Q: What does r2SCAN+rVV10 with HSE06 band edges give for the sodium bromide (100)/hexagonal cadmium selenide (10-10) heterointerface?
A: The band offset VBM(NaBr) − VBM(CdSe) is -1.41 eV and the band offset CBM(NaBr) − CBM(CdSe) is 2.47 eV.

Task: estimate the r2SCAN+rVV10 with HSE06 band edges result for the indium sulfide (001)/silver chloride (100) heterointerface.
Answer: band offset VBM(In2S3) − VBM(AgCl) -0.342 eV and band offset CBM(In2S3) − CBM(AgCl) -0.769 eV

Q: What does r2SCAN+rVV10 with HSE06 band edges give for the zinc cyanamide (100)/beryllium oxide (10-10) heterointerface?
A: The band offset VBM(ZnCN2) − VBM(BeO) is 1.17 eV and the band offset CBM(ZnCN2) − CBM(BeO) is -3.51 eV.

Task: estimate the r2SCAN+rVV10 with HSE06 band edges result for the magnesium germanium phosphide (001)/tungsten diselenide (0001) heterointerface.
Answer: band offset VBM(MgGeP2) − VBM(WSe2) -0.161 eV and band offset CBM(MgGeP2) − CBM(WSe2) 0.509 eV

Task: estimate the r2SCAN+rVV10 with HSE06 band edges result for P-4m2 InGaP2(001) [zincblende (100)] on Pnma BiCuS2(001).
Answer: band offset VBM(InGaP2) − VBM(BiCuS2) 0.929 eV and band offset CBM(InGaP2) − CBM(BiCuS2) 1.51 eV

Q: What does r2SCAN+rVV10 with HSE06 band edges give for the Ag2BaSnS4(001)/tantalum pentoxide (111) heterointerface?
A: The band offset VBM(Ag2BaSnS4) − VBM(Ta2O5) is 3.00 eV and the band offset CBM(Ag2BaSnS4) − CBM(Ta2O5) is -0.368 eV.

Q: What does r2SCAN+rVV10 with HSE06 band edges give for I4/mmm Cs2HgO2(001) on P42/mnm MgF2(100)?
A: The band offset VBM(Cs2HgO2) − VBM(MgF2) is 8.00 eV and the band offset CBM(Cs2HgO2) − CBM(MgF2) is 1.78 eV.

Task: estimate the r2SCAN+rVV10 with HSE06 band edges result for the ferroelectric orthorhombic hafnium oxide (210)/gadolinium tantalate (001) heterointerface (remark: 4f levels left out).
Answer: band offset VBM(HfO2) − VBM(GdTaO4) 1.04 eV and band offset CBM(HfO2) − CBM(GdTaO4) 1.48 eV

Q: What does r2SCAN+rVV10 with HSE06 band edges give for the boron suboxide (01-12)/hafnium trisulfide (001) heterointerface?
A: The band offset VBM(B6O) − VBM(HfS3) is 0.0179 eV and the band offset CBM(B6O) − CBM(HfS3) is 0.884 eV.

Q: What does r2SCAN+rVV10 with HSE06 band edges give for the aluminum arsenide (110)/potassium hexachloroplatinate (110) heterointerface?
A: The band offset VBM(AlAs) − VBM(K2PtCl6) is 1.62 eV and the band offset CBM(AlAs) − CBM(K2PtCl6) is 0.672 eV.

Task: estimate the r2SCAN+rVV10 with HSE06 band edges result for the zinc-blende boron nitride (100)/copper cadmium tin sulfide (001) heterointerface.
Answer: band offset VBM(BN) − VBM(Cu2CdSnS4) -0.927 eV and band offset CBM(BN) − CBM(Cu2CdSnS4) 3.80 eV

Q: What does r2SCAN+rVV10 with HSE06 band edges give for the SrTa4O11(11-20)/platinum(II) sulfide (100) heterointerface?
A: The band offset VBM(SrTa4O11) − VBM(PtS) is -2.45 eV and the band offset CBM(SrTa4O11) − CBM(PtS) is 0.893 eV.

Q: What does r2SCAN+rVV10 with HSE06 band edges give for the strontium oxide (100)/cubic germanium telluride (100) heterointerface?
A: The band offset VBM(SrO) − VBM(GeTe) is -2.82 eV and the band offset CBM(SrO) − CBM(GeTe) is 1.68 eV.

Q: What does r2SCAN+rVV10 with HSE06 band edges give for the zinc monoantimonide (100)/t-HfO2(001) heterointerface?
A: The band offset VBM(ZnSb) − VBM(HfO2) is 4.11 eV and the band offset CBM(ZnSb) − CBM(HfO2) is -1.53 eV.

Q: What does r2SCAN+rVV10 with HSE06 band edges give for R-3m RbLaS2(10-14) on F-43m InP(110)?
A: The band offset VBM(RbLaS2) − VBM(InP) is -1.14 eV and the band offset CBM(RbLaS2) − CBM(InP) is 0.904 eV.

Task: estimate the r2SCAN+rVV10 with HSE06 band edges result for P4/nmm BaHBr(101) on R3m BaTiO3(11-20).
Answer: band offset VBM(BaHBr) − VBM(BaTiO3) 1.16 eV and band offset CBM(BaHBr) − CBM(BaTiO3) 1.58 eV